Simulation summary

* HfZrMo4N6 in P3m1, #156, (0001) in-plane biaxial strain of +1.6%, no out-of-plane cell relaxation: PET-OMat-S (machine-learned potential) energy relative to the unstrained structure 9.533 meV per atom, average in-plane stress (σxx + σyy)/2 (tensile > 0) 8.550 GPa
* ZnNi3O4 in R-3m, #166, (0001) biaxial strain, ε = -2%: rigid-ion Morse (force field) energy relative to the unstrained structure 9.402 meV per atom, average in-plane stress (σxx + σyy)/2 (tensile > 0) -8.499 GPa
* SnSi2Ge3 in I-4m2, #119, (001) biaxial strain, ε = +0.75%: PBE energy relative to the unstrained structure 1.007 meV per atom, average in-plane stress (σxx + σyy)/2 (tensile > 0) 0.867 GPa
* lead titanium oxide in Amm2, #38, (100) biaxial strain, ε = -3%: PBE energy relative to the unstrained structure 9.545 meV per atom, average in-plane stress (σxx + σyy)/2 (tensile > 0) -4.307 GPa
* Na2Sb2TeSe3 in Pm, #6, (001) biaxial strain, ε = -3%: PBE+D3(BJ) energy relative to the unstrained structure 12.05 meV per atom, average in-plane stress (σxx + σyy)/2 (tensile > 0) -2.517 GPa
* HZO in P-4m2, #115, (001) biaxial strain, ε = -1.2%: MACE-MPA-0 (machine-learned potential) energy relative to the unstrained structure 5.708 meV per atom, average in-plane stress (σxx + σyy)/2 (tensile > 0) -6.712 GPa
* ZrSnO4 in Cmmm, #65, (010) in-plane biaxial strain of -3%, no out-of-plane cell relaxation: rigid-ion Morse (force field) energy relative to the unstrained structure 48.74 meV per atom, average in-plane stress (σxx + σyy)/2 (tensile > 0) -22.84 GPa
* WMoSe3Te, 2D form, uniaxially strained by +1.5% along a shortest lattice vector, transverse dimensions unchanged: PBE energy relative to the unstrained structure 2.386 meV per atom, uniaxial membrane stress (negative in compression) 1.506 N/m
* Sr3ZrTi2O9 in P-3m1, #164, under +2.25% shear between [11-20] and [0001]: rigid-ion Morse (force field) energy relative to the unstrained structure 1.782 meV per atom, τ_shear 1.984 GPa
* HfSnO4 in Cmmm, #65, (001) biaxial strain, ε = -0.5%: PBE energy relative to the unstrained structure 0.762 meV per atom, average in-plane stress (σxx + σyy)/2 (tensile > 0) -1.671 GPa
* Ga7AlP6Sb2 in Pm, #6, (001) biaxial strain, ε = -2%: MACE-MPA-0 (machine-learned potential) energy relative to the unstrained structure 6.870 meV per atom, average in-plane stress (σxx + σyy)/2 (tensile > 0) -2.412 GPa
* rhombohedral BaTiO3 in R3m, +1.6% biaxial strain in the (10-10) plane: CHGNet 0.3.0+D3(BJ) (machine-learned potential) energy relative to the unstrained structure 2.285 meV per atom, average in-plane stress (σxx + σyy)/2 (tensile > 0) 1.974 GPa
* Pd5NiGe3 in Amm2, #38, (001) in-plane biaxial strain of -2.4%, no out-of-plane cell relaxation: SevenNet-l3i5 (machine-learned potential) energy relative to the unstrained structure 18.80 meV per atom, average in-plane stress (σxx + σyy)/2 (tensile > 0) -9.085 GPa
* LiGaMo2O8 in P-1, #2, (010) in-plane biaxial strain of -3.6%, no out-of-plane cell relaxation: PET-MAD-S 1.6 (machine-learned potential) energy relative to the unstrained structure 16.41 meV per atom, average in-plane stress (σxx + σyy)/2 (tensile > 0) -6.053 GPa
* cobalt monoxide in R3m, #160, (0001) in-plane biaxial strain of -3%, no out-of-plane cell relaxation: MACE-MPA-0 (machine-learned potential) (remark: doubtful) energy relative to the unstrained structure 25.00 meV per atom, average in-plane stress (σxx + σyy)/2 (tensile > 0) -10.93 GPa
* Mg4GeSiO8 in P3m1, +0.75% biaxial strain in the (10-10) plane: rigid-ion Morse (force field) energy relative to the unstrained structure 0.818 meV per atom, average in-plane stress (σxx + σyy)/2 (tensile > 0) 1.569 GPa